First-principles data

KSeO2F in P2_1/m, +0.8% uniaxial strain along [100] / HSE / calculated smallest direct gap: 5.221 eV / energy relative to the unstrained cell: 0.138 meV/atom / uniaxial stress, positive in tension: 0.259 GPa